{"compound": "palladium tin antimonide (Pd3SnSb2)", "space_group": "P2_1/m", "method": "DFT (r2SCAN)", "Pd 4d electron count per atom (filled states)": 9.3, "DOS-weighted average of E − E_F over occupied Pd 4d states [eV]": -3.41, "Sn 5s electron count per atom (filled states)": 1.5, "DOS-weighted average of E − E_F over occupied Sn 5s states [eV]": -7.26, "Sn 5p electron count per atom (filled states)": 2.4, "DOS-weighted average of E − E_F over occupied Sn 5p states [eV]": -3.35}
{"compound": "sodium silver barium fluoride (Na4Ag3BaF12)", "space_group": "Im-3", "method": "DFT (r2SCAN)", "Ag 4d electron count per atom (filled states)": 9.3, "barycentre of the filled part of the Ag 4d band referenced to the valence band edge E_v [eV]": -2.53, "Ba 5p electron count per atom (filled states)": 5.9, "barycentre of the filled part of the Ba 5p band referenced to the valence band edge E_v [eV]": -10.21, "F 2p electron count per atom (filled states)": 5.7, "barycentre of the filled part of the F 2p band referenced to the valence band edge E_v [eV]": -2.74}
{"compound": "LaPd2Ga5", "space_group": "Immm", "method": "DFT (r2SCAN)", "La 5d electron count per atom (filled states)": 2.0, "DOS-weighted average of E − E_F over occupied La 5d states [eV]": -2.64, "La 4f electron count per atom (filled states)": 0.2, "DOS-weighted average of E − E_F over occupied La 4f states [eV]": -1.57, "Pd 4d electron count per atom (filled states)": 9.2, "DOS-weighted average of E − E_F over occupied Pd 4d states [eV]": -4.03}
{"compound": "TlAc2CoO6", "space_group": "P4mm", "method": "r2SCAN+U", "Ac 6d electron count per atom (filled states)": 1.1, "barycentre of the filled part of the Ac 6d band referenced to the valence band edge E_v [eV]": -2.84, "Ac 5f electron count per atom (filled states)": 0.4, "barycentre of the filled part of the Ac 5f band referenced to the valence band edge E_v [eV]": -2.65, "O 2p electron count per atom (filled states)": 4.8, "barycentre of the filled part of the O 2p band referenced to the valence band edge E_v [eV]": -2.29}
{"compound": "NbW4 intermetallic", "space_group": "C2/m", "method": "DFT (r2SCAN)", "Nb 4d electron count per atom (filled states)": 4.3, "DOS-weighted average of E − E_F over occupied Nb 4d states [eV]": -2.46, "W 5d electron count per atom (filled states)": 4.9, "DOS-weighted average of E − E_F over occupied W 5d states [eV]": -2.81}
{"compound": "HfTi2Ni4Sb4", "space_group": "I-42m", "method": "DFT (r2SCAN)", "Sb 5s electron count per atom (filled states)": 1.6, "barycentre of the filled part of the Sb 5s band referenced to the valence band edge E_v [eV]": -9.75, "Sb 5p electron count per atom (filled states)": 3.8, "barycentre of the filled part of the Sb 5p band referenced to the valence band edge E_v [eV]": -3.14}
{"compound": "niobium aluminum phosphide (Nb5AlP2)", "space_group": "I4/mcm", "method": "DFT (r2SCAN)", "Nb 4d electron count per atom (filled states)": 4.3, "DOS-weighted average of E − E_F over occupied Nb 4d states [eV]": -2.71, "Al 3p electron count per atom (filled states)": 2.3, "DOS-weighted average of E − E_F over occupied Al 3p states [eV]": -2.59, "P 3p electron count per atom (filled states)": 3.4, "DOS-weighted average of E − E_F over occupied P 3p states [eV]": -5.30}
{"compound": "Pu2SiO5", "space_group": "C2/c", "method": "r2SCAN+U", "O 2p electron count per atom (filled states)": 4.9, "barycentre of the filled part of the O 2p band referenced to the valence band edge E_v [eV]": -4.63}
{"compound": "CsBa2Mn2H11", "space_group": "I4/mmm", "method": "DFT (r2SCAN)", "H 1s electron count per atom (filled states)": 1.5, "DOS-weighted average of E − E_F over occupied H 1s states [eV]": -4.29}
{"compound": "lanthanum nickel arsenide (LaNiAs)", "space_group": "P6_3/mmc", "method": "DFT (r2SCAN)", "La 5d electron count per atom (filled states)": 2.1, "La 4f electron count per atom (filled states)": 0.2, "DOS-weighted average of E − E_F over occupied La 4f states [eV]": -1.85, "Ni 3d electron count per atom (filled states)": 8.9, "DOS-weighted average of E − E_F over occupied Ni 3d states [eV]": -1.72, "As 4s electron count per atom (filled states)": 1.5}
{"compound": "yttrium oxytungstate", "space_group": "P2_12_12_1", "method": "DFT (r2SCAN)", "Y 4d electron count per atom (filled states)": 1.1, "barycentre of the filled part of the Y 4d band referenced to the valence band edge E_v [eV]": -2.62, "W 5d electron count per atom (filled states)": 3.0, "barycentre of the filled part of the W 5d band referenced to the valence band edge E_v [eV]": -4.13, "O 2p electron count per atom (filled states)": 4.9, "barycentre of the filled part of the O 2p band referenced to the valence band edge E_v [eV]": -2.00}
{"compound": "Y3Pd3Al8", "space_group": "C2/m", "method": "DFT (r2SCAN)", "Y 4d electron count per atom (filled states)": 2.2, "DOS-weighted average of E − E_F over occupied Y 4d states [eV]": -2.42, "Pd 4d electron count per atom (filled states)": 9.3, "DOS-weighted average of E − E_F over occupied Pd 4d states [eV]": -3.92, "Al 3p electron count per atom (filled states)": 2.2, "DOS-weighted average of E − E_F over occupied Al 3p states [eV]": -3.23}
{"compound": "SrPdAg4 intermetallic", "space_group": "P-6m2", "method": "DFT (r2SCAN)", "Pd 4d electron count per atom (filled states)": 9.6, "DOS-weighted average of E − E_F over occupied Pd 4d states [eV]": -2.37, "Ag 4d electron count per atom (filled states)": 9.9, "DOS-weighted average of E − E_F over occupied Ag 4d states [eV]": -4.90}
{"compound": "tantalum iron silicide (Ta4FeSi3)", "space_group": "I4/mcm", "method": "DFT (r2SCAN)", "Ta 5d electron count per atom (filled states)": 4.2, "DOS-weighted average of E − E_F over occupied Ta 5d states [eV]": -2.79, "Fe 3d electron count per atom (filled states)": 6.8, "DOS-weighted average of E − E_F over occupied Fe 3d states [eV]": -2.88, "Si 3p electron count per atom (filled states)": 3.0, "DOS-weighted average of E − E_F over occupied Si 3p states [eV]": -4.23}
{"compound": "Sr2MgZn2Sn2P4O16", "space_group": "P1", "method": "DFT (r2SCAN)", "P 3p electron count per atom (filled states)": 1.0, "barycentre of the filled part of the P 3p band referenced to the valence band edge E_v [eV]": -6.87, "O 2p electron count per atom (filled states)": 5.1, "barycentre of the filled part of the O 2p band referenced to the valence band edge E_v [eV]": -4.66}
{"compound": "calcium molybdenum fluoride (CaMoF5)", "space_group": "C2/c", "method": "r2SCAN+U", "Mo 4d electron count per atom (filled states)": 3.8, "barycentre of the filled part of the Mo 4d band referenced to the valence band edge E_v [eV]": -2.79, "F 2p electron count per atom (filled states)": 5.7, "barycentre of the filled part of the F 2p band referenced to the valence band edge E_v [eV]": -4.60}